Simulation summary

| crystal | symmetry | system | method | remark | calculated E_gap [eV] | measured |
|---|---|---|---|---|---|---|
| RuLaBa₂O₆ | R3̄ | +1.5% biaxial strain parallel to (0001), zero out-of-plane strain | r2SCAN+rVV10 | not the ground state | 1.0 | - |
| Ga₂ZnNiLa | I4̄m2 | - | PBEsol+SOC | - | 0.0 | - |
| GaIn₃Te₂SeS | Cm | under +2.25% shear between [001] and [010] | DD-RSH-CAM | - | 1.5 | - |
| GaAlIn₄P₄Sb₂ | P1 | - | mTASK | - | 1.2 | - |
| Ni₂TiSi₂ | I4/mmm | pressure: 10 GPa | HSE06 | - | 0.0 | - |
| SnInAlSrO₆ | R3 | - | r2SCAN+D3(BJ) | - | 3.5 | - |
| PdRaO₃ | P6₃mc | - | TPSSh | - | 2.6 | - |
| AgW₄ | I4/m | - | PBEsol | - | 0.0 | - |
| AlB2N2P | I-4m2 | +3% uniaxial strain along [110], other dimensions held | HSE06 | - | 2.1 | - |
| NaCuC2 | P4/mmm | - | rev-vdW-DF2 | - | 0.9 | - |
| epsilon-tricobalt nitride | - | - | HSE12s | - | 0.0 | - |
| Mg2HgZnTe4 | P3m1 | - | DD-PBE0 | - | 1.5 | - |
| NiLa | P2₁/m | - | PBEsol+DMFT | - | 0.0 | NiLa (Cmcm): band gap = 0 eV (a metal, no gap) |
| Cs₂PoI₆ | I4/m | ε_biax = +4.5% in the (001) plane | HSE06 | - | 2.0 | - |
| Cd₄BeSe₃Te₂ | Imm2 | pressure: 2 GPa | HSE06 | - | 1.5 | - |
| Ag₂Cs₃Br | P4/mmm | constrained to the Cs₃Ag₂I lattice | SCAN0 | - | 1.4 | - |